## NH2NH adsorbed on Rh(111) precovered with 1.3 (Cp) per nm², 1.57 nm² cell
optB88-vdW//rev-vdW-DF2 results
remark: the same calculation in rev-vdW-DF2 missed its lab check on clean surfaces; the clean surface's cell may differ in width
change in adsorption energy relative to the clean surface (positive = weaker binding): 0.22 eV

## IrCp(CO)2 adsorbed on Ir(211) precovered with 7.7 O per nm², 1.82 nm² cell
rev-vdW-DF2 results
remark: this method missed its lab check on clean surfaces; an adsorbed state may be short-lived; an adsorbate's ring lies on the surface, and has nearly left its metal; a pose with a barely broken bond is lower; it may split as it lands
change in adsorption energy relative to the clean surface (positive = weaker binding): 2.77 eV

## CH3CH2OH* on C6H6-precovered Mo(110), 1.7 C6H6 nm⁻², 1.75 nm² cell
optB88-vdW//rev-vdW-DF2 results
remark: the same calculation in rev-vdW-DF2 missed its lab check on clean surfaces; the clean surface's cell may differ in width
change in adsorption energy relative to the clean surface (positive = weaker binding): 0.15 eV

## N2H4 on the DMBD-covered Ru(10-15) surface (1.2 DMBD nm⁻²), 1.69 nm² cell, dmbd: 2,3-dimethylbutadiene
optB88-vdW//rev-vdW-DF2 results
remark: the same calculation in rev-vdW-DF2 missed its lab check on clean surfaces; the clean surface's cell may differ in width
change in adsorption energy relative to the clean surface (positive = weaker binding): 0.16 eV